Calculated properties

formula, system, method, remark, result
wurtzite GaN with 4.17% Zn and 4.17% Sn on the cation sublattice, "stress-free, one quasi-random Ga44Zn2Sn2N48 cell", r²SCAN, the same calculation in r2SCAN+rVV10 missed its lab check, "εxx^∞ (x ⊥ c) 5.52; extraordinary component of the high-frequency dielectric tensor, E ∥ c 5.69"
adsorbate-free Ir(111), "C atom (in CH3; bonded to 3 H, and to 2 Ir of the surface; one of 2 alike) of reacted SiMe3(NHSiMe3) (split into C4H13NSi2 (on Ir) and 2 × CH3 (on Ir)), coverage 0.98 per nm²", PBEsol ΔSCF on r2SCAN+rVV10 geometries, not checked against measurements; other products may be lower, "core-level C 1s binding-energy shift (relative to C bonded to 3 H and Si in gaseous SiMe3(NHSiMe3), after adding the adsorbate-free surface's work function) 0.64 eV"
indium arsenide (InAs), In-site Mo (MoIn), r2SCAN+rVV10, the spin is unsure, "number of unpaired electrons in the +1 charge state 2; local magnetic moment on the Mo atom in charge state +1, within its PAW sphere 1.66 Bohr magnetons"
gaseous SbClBr⁺, "singlet, cation of: bromochloroantimony", ωB97X-D3(BJ), -, zero-point energy 0.056 eV
a-Ga-Zn-O (cation ratio Ga:Zn = 1:5), "Zn atom (bonded to 4 O; 2.80 Å from the defect) at interstitial H (charge +1; as a hydroxyl; nearest metals Zn at 2.4 Å, Zn at 2.6 Å, Zn at 2.6 Å, Zn at 2.6 Å and Zn at 2.7 Å)", r²SCAN, "not checked against measurements; a learned potential made the glass; without the cell's charged background, about 0.2 eV higher per unit of positive charge; with the core hole its sign may differ", initial-state contribution to the Zn 1s binding energy shift from the average over Zn atoms in the defect-free film 0.24 eV; initial-state ΔBE(Zn 1s) vs. the same atom without the defect 0.08 eV
amorphous Al₂O₃ with 7.2 OH/nm², "reaction [C5H7O2]* + Ru(EtCp)2 → EtCp* + [C5H7O2]Ru(EtCp)* (Ru(EtCp)2 = bis(ethylcyclopentadienyl)ruthenium) at a full inhibitor layer of acetylacetone (enol) (bound by Hacac + OH* → C5H7O2* + H2O; 3.6 per nm²), 1.11 nm² cell", ωB97M-V//r2SCAN+rVV10, "not checked against measurements; a surface atom is drawn up, over an unknown barrier; from a constrained structure, not a true saddle; one patch of a glass that a learned potential made; the slab has a lower form", apparent activation energy relative to the separated reactants 3.64 eV
the gas-phase reaction SeCl(SH) → SeCl + SH, -, PBE0-D3(BJ), not checked against measurements, bond dissociation enthalpy at 298 K 242.1 kJ/mol; ΔS_rxn at 298 K and 1 bar 129 J/(mol K)
silicon (Si), "vacancy–Zn complex (VSi–ZnSi), charge -1, spin 1/2, about Cs symmetry, nucleus: Si with 3 Si at 2.36 to 2.40 Å and 1 Zn at 2.72 Å, 4.13 Å from the atom with the most spin, mean of 2 alike", HSE06, "rough, as it's sensitive to the k-mesh; the isotropic part lacks core polarization", A_iso(²⁹Si) -56.6 MHz; ²⁹Si dipolar hyperfine coupling T (A∥ = a_iso + 2T) -4.97 MHz
an isolated pair of neutral Y and Hf atoms, "lowest electronic state found, classical scattering by the repulsive part of the potential, by centre-of-mass energy", scalar-relativistic ωB97M-V, not checked against measurements, transport cross section at 100 eV 5.02 Å²; transport cross section at 300 eV 3.23 Å²; transport cross section at 1000 eV 1.83 Å²; transport cross section at 3000 eV 1.02 Å²
the gas-phase dissociation ReS2⁺ → ReS⁺ + S, -, ωB97M-V//ωB97X-D3(BJ), not checked against measurements; a ground state's spin is unsure, D(0 K) 4.49 eV
SiH₃Br(a) → SiH₃(a) + Br(a) on the Mo(110) facet, -, harmonic transition-state theory on optB88-vdW//rev-vdW-DF2, "the same calculation in rev-vdW-DF2 missed its lab check on barriers; it probably has a faster way to split; no saddle, as the path falls straight to the products", "log10(k1/s⁻¹), forward step, T = 200 °C 11.9; log10(k1/s⁻¹), forward step, T = 300 °C 12.0; log10(k1/s⁻¹), forward step, T = 400 °C 12.1; log10 of the site-normalized backward rate constant in s⁻¹ at unit coverages, 300 °C 1.3; common logarithm of the reaction probability per molecule striking the surface from the gas at 300 °C 0.0"
unsupported 8-cation-layer (011) slab cleaved from ferroelectric o-ZrO₂ (Pca21), "polar axis c, with 1 × (NH2⁻ added on the positive face and H⁺ added on the negative face) per 38 Å² cell", r2SCAN+rVV10, not checked against measurements, "layer-averaged cation Bader charge (cation layer 1, numbered from the positive face of the polarisation) 2.61 e; layer-averaged cation Bader charge (cation layer 2, numbered from the positive face of the polarisation) 2.66 e; layer-averaged cation Bader charge (cation layer 3, numbered from the positive face of the polarisation) 2.68 e; layer-averaged cation Bader charge (cation layer 4, numbered from the positive face of the polarisation) 2.67 e; layer-averaged cation Bader charge (cation layer 5, numbered from the positive face of the polarisation) 2.68 e; layer-averaged cation Bader charge (cation layer 6, numbered from the positive face of the polarisation) 2.68 e"